Q: What does AM05 give for Ir5Pd3Pb2Ge2 (space group Pmm2) (at 4.5 GPa)?
A: The density of states within about 0.4 eV of the Fermi level is 0.626 states/eV per atom.

Task: estimate the r²SCAN result for AgMo3 (space group R-3m).
Answer: density of states within about 0.4 eV of the Fermi level 1.109 states/eV per atom

Task: estimate the WC result for Nb2C (space group Pnma) (-0.8% uniaxial strain along [010]).
Answer: density of states within about 0.4 eV of the Fermi level 0.431 states/eV per atom

Task: estimate the GGA-PBEsol result for TaTi2RuO8 (space group Pmmm).
Answer: density of states within about 0.4 eV of the Fermi level 0.407 states/eV per atom, spin polarisation near the Fermi level -32.88 % and largest spin moment on one atom 0.896 μB

Q: What does GGA-PBEsol give for MnPtAs (space group F-43m) (antiferromagnetic order between adjacent (111) planes)?
A: The density of states within about 0.4 eV of the Fermi level is 0.538 states/eV per atom, the largest spin moment on one atom is 3.766 μB and the energy relative to the ferromagnetic start is 147.2 meV per Mn atom.

Task: estimate the rev-vdW-DF2 result for Si5C7 (space group Amm2) (at 0.5 GPa) (remark: doubtful).
Answer: density of states within about 0.4 eV of the Fermi level 0.171 states/eV per atom

Q: What does GGA-PBE give for MoCuAl10 (space group R-3)?
A: The density of states within about 0.4 eV of the Fermi level is 0.498 states/eV per atom.

Q: What does GGA-PBEsol give for MnFeNi2 (space group Pmmm) (+3.38% shear strain between [001] and [010])?
A: The density of states within about 0.4 eV of the Fermi level is 0.964 states/eV per atom, the largest spin moment on one atom is 2.841 μB, the energy relative to the unstrained cell is 6.054 meV/atom and the shear stress is 5.266 GPa.

Task: estimate the GGA-PBE result for HfW2TiO8 (space group Cmmm) ([001] axis strained uniaxially by +0.5%).
Answer: density of states within about 0.4 eV of the Fermi level 0.421 states/eV per atom, energy relative to the unstrained cell 0.304 meV/atom and uniaxial stress, positive in tension 1.635 GPa

Task: estimate the PBE+D3(BJ) result for NbWMo2Se8 (space group Pmm2) (+1.6% biaxial strain in (010), no Poisson relaxation) (remark: doubtful).
Answer: density of states within about 0.4 eV of the Fermi level 0.257 states/eV per atom

Task: estimate the LDA result for W2S3Se (space group P3m1) (remark: doubtful).
Answer: density of states within about 0.4 eV of the Fermi level 0.377 states/eV per atom

Q: What does r2SCAN+rVV10 give for Hf2CN (space group P4/mmm)?
A: The density of states within about 0.4 eV of the Fermi level is 0.208 states/eV per atom.